Computed values

Task: estimate the PET-OMat-S (machine-learned potential) result for the In_Y defect (17-fold site) in YSi3 (I4/mmm, #139) (sublattice concentration 1/8).
Answer: substitution energy 3.0 eV

Task: estimate the DFT-LDA result for the Ge_Ga defect in ordered In0.75Ga0.25Bi (P-43m, #215) (sublattice concentration 1/4) (remark: doubtful: it includes the strain energy of another functional's geometry).
Answer: substitution energy 0.3 eV

Task: estimate the DFT-LDA result for the Si_Ga defect (next to 4 Sb) in ordered In0.25Ga0.75P0.5Sb0.5 (P-4m2, #115) (sublattice concentration 1/12) (remark: doubtful: it includes the strain energy of another functional's geometry).
Answer: substitution energy 1.1 eV

Q: What does r2SCAN+rVV10 give for the Zn_Al defect (site 6 of 6) in Al6N2P3As (Cm, #8) (sublattice concentration 1/18)?
A: The substitution energy is 1.5 eV.

Q: What does HSE06 hybrid DFT give for the Re_Al defect in MnAl (manganese aluminum) (Pm-3m, #221) (sublattice concentration 1/16)?
A: The substitution energy is 0.5 eV.

Task: estimate the r2SCAN+D3(BJ)-ATM result for F substituting for N (site 1 of 3) in Zr6N5 (C2/m) (1 in 15) (remark: doubtful: it includes the strain energy of another functional's geometry).
Answer: substitution energy 0.6 eV

Task: estimate the PET-OMAD-S (machine-learned potential) result for the Au_Hg defect (4-fold site) in Hg19Rb5 (I4/m, #87) (sublattice concentration 1/19).
Answer: substitution energy 0.1 eV

Task: estimate the GGA-PBEsol result for the Nb_Hf defect in NiTiHfSi2 (I-4m2, #119) (sublattice concentration 1/5).
Answer: substitution energy 0.7 eV

Task: estimate the DFT-LDA result for the Si_Ga defect (site 3 of 3) in Ga5InAs6 (P-4m2, #115) (sublattice concentration 1/20) (remark: doubtful: it includes the strain energy of another functional's geometry).
Answer: substitution energy 1.2 eV

Q: What does r2SCAN+SOC give for the Cl_Se defect in SnAg2BaS3Se (P1, #1) (sublattice concentration 1/4) (remark: doubtful: it includes the strain energy of another functional's geometry)?
A: The substitution energy is 0.2 eV.

Q: What does GGA-PBEsol give for the Mg_Cu defect in Cs4Cu2SbBi (Amm2, #38) (sublattice concentration 1/8) (remark: doubtful)?
A: The substitution energy is 0.1 eV.

Task: estimate the HSE06 hybrid DFT result for the Re_W defect (site 2 of 2) in Mo4W3Ta (Pmmm, #47) (sublattice concentration 1/12).
Answer: substitution energy -0.1 eV

Q: What does DFT-LDA give for the Si_Ga defect (site 3 of 3) in ordered Ga0.375Al0.625P0.5As0.5 (P1, #1) (sublattice concentration 1/6) (remark: doubtful: it includes the strain energy of another functional's geometry)?
A: The substitution energy is 1.2 eV.

Q: What does r2SCAN meta-GGA give for the Ni_Co defect in AgCo4Hf (F-43m, #216) (sublattice concentration 1/16)?
A: The substitution energy is -0.2 eV.

Q: What does r2SCAN meta-GGA give for the As_S defect (next to 2 S) in TlNaS3 (Cm, #8) (sublattice concentration 1/18)?
A: The substitution energy is 0.1 eV.

Task: estimate the mBEEF result for Fe substituting for Zn in InGaZnO4 (R3m) (1 in 4) (remark: doubtful: it includes the strain energy of another functional's geometry).
Answer: substitution energy 0.9 eV

Q: What does HSE06 hybrid DFT give for the Nb_Ti defect in Zn2IrTi (F-43m, #216) (sublattice concentration 1/8)?
A: The substitution energy is 0.5 eV.

Q: What does GGA-PBEsol give for the W_Nb defect in BiPd9Nb2 (P4/mmm, #123) (sublattice concentration 1/4)?
A: The substitution energy is 1.9 eV.

Task: estimate the r2SCAN meta-GGA result for the Ga_As defect in Fe2SrPAs (I4mm, #107) (sublattice concentration 1/5).
Answer: substitution energy 1.5 eV

Q: What does AM05 give for the P_C defect (next to 3 V and 3 Zr) in In2VZr3C2 (P3m1, #156) (sublattice concentration 1/8) (remark: doubtful: it includes the strain energy of another functional's geometry)?
A: The substitution energy is -0.4 eV.

Task: estimate the r2SCAN meta-GGA result for the Zn_Mg defect in In3Pd4Mg (I4/mmm, #139) (sublattice concentration 1/4).
Answer: substitution energy 0.7 eV

Q: What does GGA-PBEsol give for the Ag_Cu defect (next to 4 Al, 4 Cu and 3 Ir) in Al3Cu4Ir3 (P-1, #2) (sublattice concentration 1/12)?
A: The substitution energy is 0.5 eV.

Task: estimate the r2SCAN meta-GGA result for Se substituting for C in Nb2AlC MAX phase (P63/mmc) (1 in 8).
Answer: substitution energy 3.8 eV

Q: What does HSE06 hybrid DFT give for the Ga_In defect in InNi4Zr (F-43m, #216) (sublattice concentration 1/4)?
A: The substitution energy is -0.2 eV.